Simulation summary

amorphous oxide with a metal composition of In:Ga:Zn = 2:1:1, O atom (bonded to 3 In and 1 Ga; 2.93 Å from the defect) at interstitial H (charge -1; as H on metal; nearest metals In at 1.8 Å, In at 2.1 Å, In at 2.8 Å, Ga at 3.1 Å and In at 3.2 Å) by HSE06 on r2SCAN geometries (remark: such values missed their lab check; a learned potential made the glass; usually not the lowest form at this charge) => ¹⁷O C_Q -2.01 MHz
amorphous gallium-zinc oxide (2:1 Ga:Zn), O atom (bonded to 3 Ga; 2.93 Å from the defect) at an O vacancy (charge 0; the missing O was bonded to 3 Ga; nearest metals Ga at 1.4 Å, Ga at 1.5 Å, Ga at 2.8 Å, Ga at 3.4 Å and Ga at 3.6 Å) by r2SCAN (remark: such values missed their lab check; a learned potential made the glass; includes a lasting rearrangement of the glass) => ¹⁷O C_Q 5.59 MHz, asymmetry η$_{Q}$ of the quadrupole coupling tensor 0.78
clean ZnO(10$\bar{1}$0) (wurtzite), reaction TiCl3* → TiCl2* + Cl* (further dissociation; following TiCl4 → TiCl3* + Cl*; the grafted Ti is bonded to two O of the surface), 1.34 nm² surface cell by ωB97M-V//r2SCAN+rVV10 (remark: not checked against measurements) => reaction energy (negative = exothermic) -0.71 eV, ΔE$_{rxn}$, product at the best site found -1.16 eV
WBr5 adsorbed on (112)-oriented, Si-terminated tetragonal WSi2 after prior adsorption of 5.6 Br atoms/nm², surface cell area 1.24 nm² by rev-vdW-DF2 (remark: this method missed its lab check on clean surfaces; the surface itself rearranges; the layer rearranges into a higher form than its reference, and a lower one may exist; the layer has a lower arrangement that the search missed) => E$_{ad}$ (negative = bound) -0.45 eV
Ru(tmm)(CO)3 adsorbed on Al-terminated RuAl(100) precovered with 22.3 Ru per nm², 1.61 nm² cell, tmm: trimethylenemethane by r2SCAN+rVV10//rev-vdW-DF2 (remark: the same calculation in rev-vdW-DF2 missed its lab check on clean surfaces; an adsorbed state may be short-lived; it may split as it lands; the search may have missed a lower arrangement of the layer) => E$_{ad}$ (negative = bound) -5.57 eV
(Ca, Zr) co-substituted perovskite BaTiO$_{3}$ (1 Ca on Ba sites and 1 Zr on Ti sites per 8 formula units), one quasi-random atomic arrangement, lattice vectors frozen at their stress-free values, symmetry R3m, pseudo-cubic axes a, b, c from shortest to longest, one domain at 0 K by LDA (remark: the same calculation in r2SCAN+rVV10 missed its lab check; the cell is polar, so this may be a frozen ferroelectric's response) => minimum eigenvalue of the total (electronic + ionic) dielectric tensor 37.1, middle principal value of the diagonalised static permittivity tensor 92.4, largest principal static dielectric constant 92.4
HfZrO$_{4}$ (HZO) in Pc, #7, gallium substitutional on hafnium complexed with a lanthanum substitutional on hafnium, polar orthorhombic phase, Hf and Zr in alternate (001) planes, charge -1, spin 1/2, about C1 symmetry, nucleus: Ga with 4 O at 1.88 to 1.93 Å, part of the defect, 2.81 Å from the atom with the most spin by DD-PBE0 on HSE06 geometries (remark: this charge is never the stable one; the isotropic part lacks core polarization) => A$_{iso}$(⁶⁹Ga) -37.4 MHz, ⁶⁹Ga anisotropic hyperfine parameter b (A∥ = a + 2b) -0.65 MHz
[Mn(C$_{3}$H$_{2}$O$_{4}$)(H$_{2}$O)$_{4}$]⁺(aq), octahedral, quintet, ligand bound by 2 carboxyl O; ligand, in any protonation state: malonate by ωB97M-V/SMD//B3LYP-D4 with 12 explicit outer waters (remark: a structure keeps a stray imaginary mode) => total outer-water charge (IAO) 0.44 e